With r²SCAN+rVV10, we obtain for the reaction Ru(EtCp)(NC4H4) → C11H12NRu* + H* (by C-H scission; Ru(EtCp)(NC4H4) = (ethylcyclopentadienyl)(pyrrolyl)ruthenium) at a full inhibitor layer of acetic acid (bound by AcOH → C2H3O2* + ½ H2; 7.6 per nm²) on Ru(0001) (clean surface) (1.57 nm² supercell) (remark: not checked against measurements; an inhibitor lifts off the surface, over an unknown barrier; from a constrained structure, not a true saddle; includes a rearrangement of the surface; the inhibitors move aside, over an unknown barrier) a transition-state energy referenced to the reactants at infinite separation of 5.87 eV, an activation barrier from the adsorbed state of 6.41 eV and a change in transition-state energy on inhibition, inhibited minus uninhibited, most favourable site on each surface of 9.32 eV.